Simulation summary

Within r²SCAN, Pb3SeOI2 [Cm, #8] is found to have an average electron effective mass of 0.32 m0.

Na3Cs3Sb2 [P3m1, #156] was studied in GGA-PBEsol (remark: doubtful: the gap is so narrow that the bands may be inverted), where its average electron effective mass equals 0.13 m0.

W4S3Se5 [Pm, #6] (+1.6% biaxial strain in (001), no Poisson relaxation) was studied in MS2, where its average electron effective mass equals 0.46 m0.

Within PBEsol+D3(BJ), C22H18O2 [P-1] (remark: doubtful) is found to have an average electron effective mass of 9.15 m0.